compound  space group  theory  result
ThPdIn  P6̄2m, hexagonal  r²SCAN  small-sphere absorption in water over the 400–700 nm range 17 μm²/μm³; small-sphere absorption in water over the 700–1350 nm range 4.1 μm²/μm³
CuPd₃Se₆  R3, rhombohedral  r²SCAN  bare conduction-electron plasma energy Ep 2.77 eV; minimum Drude plasma frequency over polarization directions 2.54 eV; lowest plasmon energy 19.49 eV; −ε1/ε2 at 633 nm 0.21; solar absorptance at zero transmittance 36 %; daylight transmission at 10 nm thickness 22 %